At the HSE06 level, a neutral thallium vacancy (10-fold site) in Tl$_{3}$CoCl$_{5}$ (I4/mcm) (36-atom supercell) shows a total magnetic moment per cell of 13 μ_B.
According to MGGAC, carbon-site bromine in AgNCO (P2$_{1}$/m) (on 1 of 8 sublattice sites) has a total magnetic moment per cell of 1.003 μ_B and a highest spin magnetic moment among all atomic sites of 0.319 μ_B.
At the AM05 level, a substitutional Cl impurity at the O site (Cl_O) (site 4 of 6) in Ca2LaO6Ru (Pc, no. 7) (sublattice concentration 1/24) (remark: not the ground state) shows a total magnetic moment per cell of 11 μ_B and a highest spin magnetic moment among all atomic sites of 1.827 μ_B.
At the r²SCAN level, phosphorus-site silicon in Na$_{3}$InP$_{2}$O$_{8}$ (C2/m) (on 1 of 8 sublattice sites) shows a total magnetic moment per cell of 1 μ_B and a highest spin magnetic moment among all atomic sites of 0.583 μ_B.
According to PBEsol, oxygen-site hydrogen in BaB$_{2}$PbO$_{6}$ (R-3) (on 1 of 24 sublattice sites) has a total magnetic moment per cell of 1 μ_B and a highest spin magnetic moment among all atomic sites of 0.154 μ_B.
At the rVV10 level, bromine-site tellurium (site 3 of 3) in Sc$_{2}$H$_{2}$ClBr$_{3}$ (P3m1) (on 1 of 12 sublattice sites) (remark: doubtful: the moment doesn't fit the electron count, so bands are partly filled on this k-mesh) shows a total magnetic moment per cell of 0.778 μ_B and a highest spin magnetic moment among all atomic sites of 0.370 μ_B.
According to HSE06+D3(BJ), sulfur-site arsenic in ordered InSe$_{0.75}$S$_{0.25}$ (P6$_{3}$mc) (on 1 of 6 sublattice sites) (remark: doubtful) has a total magnetic moment per cell of 1 μ_B.
At the PBEsol level, a neutral arsenic vacancy (site 4 of 7) in InGa$_{5}$AlAs$_{7}$ (R3m) (42-atom supercell) (remark: doubtful) shows a total magnetic moment per cell of 0.088 μ_B and a highest spin magnetic moment among all atomic sites of 0.010 μ_B.
At the LDA level, a neutral antimony vacancy (site 1 of 2) in ordered AlP$_{0.25}$As$_{0.25}$Sb$_{0.5}$ (R3m) (32-atom supercell) (remark: doubtful: the moment doesn't fit the electron count, so bands are partly filled on this k-mesh) shows a total magnetic moment per cell of 0.555 μ_B and a highest spin magnetic moment among all atomic sites of 0.133 μ_B.
At the LDA level, a neutral gallium vacancy (site 2 of 3) in ordered In$_{0.25}$Ga$_{0.75}$Te$_{0.75}$S$_{0.25}$ (P3m1) (32-atom supercell) (remark: doubtful) shows a total magnetic moment per cell of 0.000 μ_B and a highest spin magnetic moment among all atomic sites of 0.000 μ_B.
According to PBEsol, the neutral gallium self-interstitial in Ga$_{2}$Al$_{3}$BAs$_{6}$ (Cm) (72-atom supercell) has a total magnetic moment per cell of 1 μ_B and a highest spin magnetic moment among all atomic sites of 0.071 μ_B.
According to r2SCAN+D3(BJ), a neutral phosphorus antisite on the vanadium site in ZnPVO$_{5}$ (C2/c) (32-atom supercell) has a total magnetic moment per cell of 6 μ_B and a highest spin magnetic moment among all atomic sites of 1.617 μ_B.
According to LDA, a neutral chromium vacancy (site 1 of 3) in TlCr$_{5}$S$_{8}$ (C2/m) (28-atom supercell) (remark: not the ground state) has a total magnetic moment per cell of 24 μ_B and a highest spin magnetic moment among all atomic sites of 3.150 μ_B.
According to PBEsol, strontium-site barium (6-fold site) in Sr$_{2}$RuAgO$_{6}$ (R3) (on 1 of 8 sublattice sites) has a total magnetic moment per cell of 4 μ_B and a highest spin magnetic moment among all atomic sites of 0.746 μ_B.
According to r2SCAN+SOC, selenium-site iron (site 1 of 2) in epsilon-InSe (Fe doping level: 25%) (remark: doubtful: the moment doesn't fit the electron count, so bands are partly filled on this k-mesh) has a total magnetic moment per cell of 2.653 μ_B, a highest spin magnetic moment among all atomic sites of 2.967 μ_B and a magnitude of the largest atomic orbital magnetic moment of 0.075 μ_B.
According to r²SCAN, boron-site selenium in hexagonal Mg$_{3}$BN$_{3}$ (Se doping level: 25%) (remark: doubtful) has a total magnetic moment per cell of 0.102 μ_B and a highest spin magnetic moment among all atomic sites of 0.026 μ_B.
According to r²SCAN, a neutral Ta-on-Ga antisite in TaNiGa (F-43m) (24-atom cell) has a total magnetic moment per cell of 2 μ_B and a highest spin magnetic moment among all atomic sites of 0.556 μ_B.
According to AM05, a neutral O vacancy (6-fold site) in BaTa2O6 (P4/mmm) (36-atom cell) (remark: doubtful: the moment doesn't fit the electron count, so bands are partly filled on this k-mesh) has a total magnetic moment per cell of 1.242 μ_B and a highest spin magnetic moment among all atomic sites of 0.084 μ_B.
According to HSE06, a neutral selenium antisite on the platinum site (site 2 of 3) in VPt$_{3}$Se$_{8}$ (P2/m) (24-atom supercell) has a total magnetic moment per cell of 3.676 μ_B and a highest spin magnetic moment among all atomic sites of 1.892 μ_B.
At the HSE06 level, a neutral cesium vacancy (site 2 of 2) in ordered CsNa$_{1.5}$Li$_{0.5}$As (Pm) (32-atom supercell) (remark: doubtful) shows a total magnetic moment per cell of 1 μ_B.
At the mBEEF level, silicon-site cobalt in Cu$_{2}$SiS$_{3}$ (Cmc2$_{1}$) (Co doping level: 25%) (remark: doubtful: the moment doesn't fit the electron count, so bands are partly filled on this k-mesh) shows a total magnetic moment per cell of 1.691 μ_B and a highest spin magnetic moment among all atomic sites of 2.029 μ_B.
At the Hartree-Fock level, a neutral mercury vacancy (site 5 of 5) in Hg$_{5}$ZnTe$_{6}$ (P3m1) (48-atom supercell) (remark: doubtful: the run may have ended in a false, metastable or unconverged electronic or spin state) shows a total magnetic moment per cell of 0.500 μ_B and a highest spin magnetic moment among all atomic sites of 0.086 μ_B.
According to r²SCAN, a neutral radium vacancy in RaSrBr$_{4}$ (R-3m) (24-atom supercell) (remark: doubtful: the moment doesn't fit the electron count, so bands are partly filled on this k-mesh) has a total magnetic moment per cell of 1.74 μ_B and a highest spin magnetic moment among all atomic sites of 0.179 μ_B.
At the SCAN+rVV10 level, Cd substituting for Na in CsNa2As (Pmmn) (1 in 16) (remark: doubtful: the moment doesn't fit the electron count, so bands are partly filled on this k-mesh) shows a total magnetic moment per cell of 0.750 μ_B and a highest spin magnetic moment among all atomic sites of 0.072 μ_B.
According to r²SCAN, indium-site cadmium (site 4 of 4) in ScIn$_{4}$AlN$_{6}$ (P3m1) (on 1 of 16 sublattice sites) (remark: doubtful: the moment doesn't fit the electron count, so bands are partly filled on this k-mesh) has a total magnetic moment per cell of 0.750 μ_B and a highest spin magnetic moment among all atomic sites of 0.189 μ_B.
At the vdW-DF level, Pb substituting for Nb in Ba2LaNbO6 (C2/m) (1 in 4) shows a total magnetic moment per cell of 0.999 μ_B and a highest spin magnetic moment among all atomic sites of 0.113 μ_B.
At the LDA+U level, a neutral uranium antisite on the cadmium site in UCdO$_{4}$ (Cmmm) (24-atom supercell) shows a total magnetic moment per cell of 4 μ_B and a highest spin magnetic moment among all atomic sites of 0.868 μ_B.
According to LDA, gallium-site tin (site 1 of 3) in ordered In$_{0.25}$Ga$_{0.75}$S (R3m) (on 1 of 12 sublattice sites) (remark: doubtful) has a total magnetic moment per cell of 0.399 μ_B and a highest spin magnetic moment among all atomic sites of 0.050 μ_B.
According to rVV10, tin-site copper in 4H-SnS$_{2}$ (on 1 of 8 sublattice sites) (remark: doubtful: the moment doesn't fit the electron count, so bands are partly filled on this k-mesh) has a total magnetic moment per cell of 0.814 μ_B and a highest spin magnetic moment among all atomic sites of 0.169 μ_B.
According to TM, vanadium-site manganese in shcherbinaite (V$_{2}$O$_{5}$) (on 1 of 8 sublattice sites) has a total magnetic moment per cell of 2 μ_B and a highest spin magnetic moment among all atomic sites of 1.677 μ_B.
At the WC level, a neutral germanium vacancy in Cs$_{2}$GeAs$_{2}$ (Ibam) (30-atom supercell) (remark: doubtful: the moment doesn't fit the electron count, so bands are partly filled on this k-mesh) shows a total magnetic moment per cell of 3.821 μ_B and a highest spin magnetic moment among all atomic sites of 0.744 μ_B.
At the HSE06 level, silver-site cadmium in Cs$_{3}$K$_{2}$AgSb$_{2}$ (R-3m) (on 1 of 4 sublattice sites) (remark: doubtful) shows a total magnetic moment per cell of 1 μ_B.